Simulation summary

HSEsol predicts that CoV3Hf2 (space group R-3m) (+2% strain along the [11-20] axis, no transverse cell relaxation) has an electronic density of states near the Fermi level (within about 0.2 eV) of 0.304 states/eV per atom, a strain energy per atom of 4.948 meV/atom and a uniaxial stress (tension positive) of 5.307 GPa.